DFT results

Formula; Symmetry; Case; Functional; Remark; Result
Mg2GaIn3O8; R3m; -; MACE-MPA-0 (machine-learned potential); -; heat of formation -2.06 eV atom⁻¹
CsZnAs; C2/m; (010) surface, 10.4 Å film; HSE; -; theoretical bandgap energy 1.60 eV
SnCuCa; No. 157; neutral vacant Sn site, 27-atom host supercell, chemical potentials taken from the elemental phases; r²SCAN; -; energy of formation 1.79 eV
RhCaGeSi2; No. 107; -; r²SCAN; -; heat of formation -0.61 eV atom⁻¹
W3Nb2TaC3; No. 156; neutral Nb-on-Ta antisite defect, 36 atoms/cell; GGA-PBEsol; -; DOS within ~0.4 eV of EF 0.361 states/eV per atom
Pd3Sb2; Ibam; (010) surface, 10.9 Å film; r²SCAN; -; work function 4.58 eV
CsRbAg2HfSe4; P2; Bi substituting for Hf, 1 in 4; r²SCAN; -; "lattice parameter a 6.357 Å; unit cell dimension b 6.315 Å; lattice constant c 7.737 Å; average distance from the dopant site to its 4 nearest neighbors 2.714 Å; ΔV_atom/V_atom 1.410 %"
Au5PdV2; No. 139; -; HSEsol; doubtful: it includes the strain energy of another functional's geometry; energy of mixing ΔE_mix (reference states: VPd3 and VAu3, both in space group Pm-3m) -11.10 meV/atom
2H-TaSe2; P63/mmc; Ga substituting for Ta, 1 in 8; r²SCAN+D3(BJ); -; "lattice parameter a 3.465 Å; lattice constant c 13.00 Å; average distance from the dopant site to its 6 nearest neighbors 2.633 Å; ΔV_atom/V_atom 1.216 %"
Mo4W5Nb; No. 123; -; MACE-MPA-0 (machine-learned potential); -; heat of formation -0.03 eV atom⁻¹
calcium titanate-type Al2MgO4; -; substitutional Nb on the Mg site, 1 out of 10; CAM-B3LYP; -; "theoretical occupied-unoccupied gap 4.976 eV; net spin magnetisation per cell 1 Bohr magnetons; largest on-site spin moment 0.611 Bohr magnetons"
CoMnS3; P21/m; (010) surface, 6.5 Å film; GGA-PBEsol; doubtful; "DOS within ~0.2 eV of EF 0.711 states/eV per atom; spin polarization around the Fermi energy -1.65 %; largest on-site spin moment 1.768 Bohr magnetons"
Pb4MgSe5; No. 12; (100) facet, 12.2 Å thick film; MACE-MPA-0 (machine-learned potential); -; γ_surf 0.27 J/m^2
CdMgTe2; No. 12; (010) facet, 8.4 Å thick film; MS-B86bl; -; E_vac − E_VBM 4.76 eV
CdMgSTe; No. 160; (11-20) facet, 8.6 Å thick film; N12; -; EA 3.46 eV
CoFe3Mn; No. 8; -; PBEsol+DMFT; -; "largest persistent d-electron local moment in the paramagnet 0.729 Bohr magnetons; max. d-shell μ_inst 2.129 Bohr magnetons; effective mass enhancement 1.844"
Li6S2Se; No. 12; substitutional As on the S site, 1 out of 8; r²SCAN; -; substitutional energy 3.51 eV
VTiNb2O8; No. 65; -; optB86b-vdW+U; -; "DOS within ~0.4 eV of EF 0.292 states/eV per atom; spin polarization around the Fermi energy 67.13 %; largest on-site spin moment 2.285 Bohr magnetons"
InCu; No. 12; substitutional Hg on the In site (next to 6 Cu and 6 In), 1 out of 15; DFT-LDA; -; DOS within ~0.4 eV of EF 0.239 states/eV per atom
W3GeSi5; No. 107; (110) facet, 9.1 Å thick film; optB88-vdW; doubtful: it includes the strain energy of another functional's geometry; γ_surf 2.17 J/m^2
ReRbKBr6; No. 216; -; r²SCAN+SOC; "not the ground state; doubtful: it includes the strain energy of another functional's geometry"; energy of mixing ΔE_mix (reference states: Rb2ReBr6 and K2ReBr6, both in space group Fm-3m) 0.559 meV/atom
CaAuZn2Ge; I4mm; neutral Ca-on-Au antisite, 25-atom cell; vdW-DF3-opt1; -; DOS within ~0.4 eV of EF 0.337 states/eV per atom
NbTa3K4O12; No. 166; substitutional Ca on the K site (site 1 of 2), 1 out of 8; r²SCAN; -; "lattice parameter a 5.647 Å; lattice constant c 27.64 Å; average distance from the dopant site to its 12 nearest neighbors 2.778 Å; ΔV_atom/V_atom 0.030 %"
tetragonal NbLaO4; -; -; SevenNet-l3i5 (machine-learned potential); doubtful: the cell is unstable against strain in DFT; "C44 32.23 GPa; Poisson's ratio (Voigt–Reuss–Hill average) 0.410; longitudinal wave speed cL in a polycrystal 4.853 km s⁻¹; vt (polycrystal) 1.896 km s⁻¹; Debye temperature derived from elastic moduli 262.3 K"